## Rh-Pd-Cu compound RhPd4Cu5 (space group P4/mmm, no. 123), neutral Cu-on-Pd antisite (Cu_Pd) (site 1 of 2), cell size N_atoms = 40
vdW-DF2 results
N(E) within ~0.4 eV of EF: 0.958 states/eV per atom
spin polarisation of the electronic states near the Fermi level: -11.19 %
total spin magnetic moment of the cell: 4.069 Bohr magnetons
largest local spin magnetic moment μ_spin: 0.718 Bohr magnetons

## ordered Cd0.875Zn0.125S (space group Imm2, no. 44), Hg-for-Cd substitution (Hg_Cd) (site 3 of 4), 1 of 14 replaced
r²SCAN results
lattice constant a: 7.795 Å
lattice parameter b: 10.70 Å
lattice parameter c: 7.766 Å
avg. dopant–NN distance (6 neighbors): 2.763 Å
ΔV_atom/V_atom: 0.801 %

## h-gallium(II) telluride, Na-for-Te substitution (Na_Te), 1 of 16 replaced
MACE-MPA-0+D3(BJ) (machine-learned potential) results
substitutional energy: 0.9 eV

## V-Ir-Cu compound V2Ir9Cu (space group P4/mmm, no. 123), neutral Ir-site vacancy (v_Ir) (site 4 of 4), cell size N_atoms = 48
r²SCAN results
N(E) within ~0.4 eV of EF: 0.758 states/eV per atom